DFT results

Task: estimate the r²SCAN result for v_Br⁰ in antifluorite potassium hexabromoosmate (36-atom simulation cell).
Answer: spin polarisation near the Fermi level -85.20 %, net spin moment of the cell 7 μB and largest spin moment on one atom 1.405 μB

Task: estimate the r²SCAN result for the (001) surface of Cs3H2F (space group Immm) (13.0 Å film).
Answer: electron affinity 0.36 eV

Task: estimate the r²SCAN result for Si_C (next to 3 Ti and 3 V) in Ti5V3C2N2 (space group Cm) (1/4 substitution).
Answer: substitution energy 3.18 eV

As measured, SnS2 (P-3m1) has a band gap of 2.27 eV (monolayer).
Task: estimate the HSE06@PBE result for an atomically thin sheet of 1T-tin disulfide (1-layer).
Answer: calculated band gap 2.43 eV

Q: What does GGA-PBEsol give for v_Sn⁰ (site 2 of 2) in ordered Sn0.125Si0.375Ge0.5 (space group Pm) (32-atom simulation cell)?
A: The calculated gap between filled and empty levels is 0.000 eV.

Task: estimate the GGA-PBEsol result for v_Sc⁰ in rhombohedral scandium fluoride (space group R-3c) (32-atom simulation cell).
Answer: mean outward shift of the defect site's first shell of neighbours -0.151 Å and largest shift of a host atom 2.077 Å

Q: What does GGA-PBEsol give for Sc6Te5 (space group C2/m)?
A: The energy of formation is -0.98 eV/atom.

Task: estimate the HSE12 result for P_C (site 2 of 2) in Ti5C4N (space group R-3m) (1/16 substitution).
Answer: density of states within about 0.4 eV of the Fermi level 0.172 states/eV per atom